DFT results

PBE predicts that Hf3ZrO8 [Amm2] (+1.6% uniaxial strain along [100]) has an electron effective mass of 0.86 m_e. rSCAN gives MgTiO3 [C2/m] (remark: doubtful) an electron effective mass of 5.38 m_e. r2SCAN+D3(BJ) gives Ga4TeSeS2 [P3m1] an electron effective mass of 0.17 m_e. PBEsol gives Li3TaNb2O9 [Cmmm, No. 65] an electron effective mass of 0.40 m_e. mBJ gives ordered Ga0.25Al0.75N [P3m1, No. 156] (+3% biaxial strain in the (0001) plane, other dimensions held) an electron effective mass of 0.30 m_e. vdW-DF-cx gives K3NbO8 [I-42m, No. 121] (on the lattice of Rb3NbO8) an electron effective mass of 2.31 m_e. When unstrained AgCl (Fm-3m) is measured, the electron mass is 0.43 m_e (polaron). PBE gives rock-salt AgCl [Fm-3m] (+1% biaxial strain in the (001) plane) an electron effective mass of 0.27 m_e. SCAN predicts that Mg2TiGeO6 [R3] (+1.6% uniaxial strain along [0001]) has an electron effective mass of 1.51 m_e. LDA (VWN) predicts that ordered W0.5Mo0.5O2 [P-3m1, No. 164] has an electron effective mass of 0.64 m_e. PBEsol predicts that Pb2ZnSe3 [P3m1, No. 156] has an electron effective mass of 0.43 m_e. LDA predicts that InGaAl2O6 [R3] (+3% uniaxial strain along [11-20]) has an electron effective mass of 0.30 m_e. AM05 predicts that Na2TaNbO6 [R3, No. 146] (-1.5% biaxial strain in the (0001) plane) (remark: doubtful: the k-points may have missed a band edge, or a crossing of bands) has an electron effective mass of 2.55 m_e. PBE gives Li4InVO6 [Cm, No. 8] (remark: doubtful) an electron effective mass of 4.13 m_e. PBEsol gives LiLaV2O7 [I-4m2, No. 119] (+3% uniaxial strain along [110], other dimensions held) (remark: doubtful: the gap is so narrow that the bands may be inverted) an electron effective mass of 0.42 m_e. PBE predicts that Ga2B3N3P2 [Cm, No. 8] (at 15 GPa) has an electron effective mass of 0.42 m_e. In the lab, unstrained TiO2 (anatase, I41/amd) shows an electron mass of 1 m_e (approximate). RPBE gives anatase TiO2 [I4_1/amd, No. 141] (-1% biaxial strain in the (110) plane) an electron effective mass of 0.61 m_e. LDA predicts that Y3AlN4 [P3m1] (on the lattice of In3AlN4) has an electron effective mass of 0.36 m_e. LDA predicts that WSTe [R3m, No. 160] (at 4 GPa) has an electron effective mass of 0.37 m_e. r²SCAN gives Sn4TiS2Se8 [P3m1, No. 156] (remark: doubtful) an electron effective mass of 0.45 m_e. LDA predicts that ZrSi2O6 [C222, No. 21] (at 4.5 GPa) has an electron effective mass of 0.55 m_e. PBE predicts that HfZrO4 [Pc] (+2.4% uniaxial strain along [010], other dimensions held) (remark: doubtful) has an electron effective mass of 1.99 m_e. GFN1-xTB (tight binding) gives a sheet of PtSe2 (+2.4% uniaxial strain in its plane, at right angles to a shortest lattice vector) (remark: doubtful) an electron effective mass of 0.45 m_e. PBEsol gives Cd2Zn8S8TeSe [Pm, No. 6] (+0.75% uniaxial strain along [100]) an electron effective mass of 0.14 m_e. rVV10 predicts that SnGeBi4S8 [C2/m, No. 12] has an electron effective mass of 0.22 m_e.